Calculated properties

compound & space group & case & theory & remark & result & experiment \\
\hline
monoclinic Y$_3$Al$_4$N$_7$ & C2/m, No. 12 & - & r2SCAN meta-GGA & - & computed E$_g$ (direct) 2.220 eV & - \\
VRuSb & F-43m & on the lattice of NbRuSb & LDA+SOC & - & longitudinal sound speed in the polycrystalline material 4.772 km/s; v$_t$ (polycrystal) 2.248 km/s; elastic-constant Debye temperature T$_D$ 283.4 K & - \\
orthorhombic HfVTi$_2$O$_8$ & Cmmm, No. 65 & - & SevenNet-0 (machine-learned potential) & - & volume 11.2 A^3/atom & - \\
WMoTe4 & - & sheet & HSE06@PBE & - & computed E$_g$ 1.51 eV & - \\
orthorhombic CuIn$_2$ & Amm2, No. 38 & under 0.5 GPa & DFT (PBEsol) & - & DOS near E$_F$ (about ±0.2 eV) 0.383 states/eV per atom & - \\
tetragonal ordered Ta$_{0.75}$Nb$_{0.25}$Al & I4/mmm, No. 139 & - & SevenNet-l3i5 (machine-learned potential) & - & formation energy from the elements -0.30 eV atom⁻¹ & - \\
cubic ordered BaZr$_{0.5}$Ti$_{0.5}$O$_3$ & Fm$\bar{3}$m, No. 225 & uniaxially strained by +1% along [001] & HSE06 hybrid DFT & doubtful: it includes the strain energy of another functional's geometry & strain energy 0.219 meV atom⁻¹ & - \\
zincblende ZnS & - & - & GW (G₀W₀@PBE) & - & computed E$_g$ 3.29 eV & band gap = 3.66 eV (β) \\